First-principles data

Within HSE06, a neutral tungsten-site vacancy (V_W) (next to 4 Ti and 4 W) in WTi (Pmmn, orthorhombic) (32 atoms per supercell) is found to have a density of states N(E) averaged over approximately EF ± 0.4 eV of 0.823 states/eV per atom.
Within SevenNet-l3i5 (machine-learned potential), MoW3S6 (Pm) is found to have a bulk modulus of 96 GPa.
Within r²SCAN, a neutral Mo vacancy (site 1 of 3) in WMo5N6 (R32) (48-atom cell) is found to have a mean outward displacement of first-shell atoms from the defect site of 0.045 Å and a greatest distance moved by any host atom of 0.115 Å.
A phosphorus dopant on a carbon site (P_C) in rhombohedral silver fulminate (AgNCO) (sublattice concentration 1/6) was studied in r²SCAN (remark: doubtful), where its total spin moment ms of the cell equals 0.500 μ_B and its max. atomic spin moment ms equals 0.176 μ_B.
Sn3Ge4 (R-3m) was studied in LDA, where its density of states N(E) averaged over approximately EF ± 0.4 eV equals 0.051 states/eV per atom.
Within PBEsol, Pt16Zn2Si9 (Cm, monoclinic) (pair arrangement: intermediate) (remark: doubtful) is found to have a defect pairing energy (negative when pairing is favourable) of 0.373 eV.
A neutral tungsten-site vacancy (V_W) (next to 2 Ge and 8 Si) in ordered W0.5Mo0.5Ge0.25Si1.75 (Cm, monoclinic) (36 atoms per supercell) was studied in LDA, where its density of states N(E) averaged over approximately EF ± 0.4 eV equals 0.143 states/eV per atom.
Within r²SCAN, lithium on a lattice site (Li_Ru) in hcp Ru (sublattice concentration 1/36) is found to have a density of states N(E) averaged over approximately EF ± 0.4 eV of 0.805 states/eV per atom.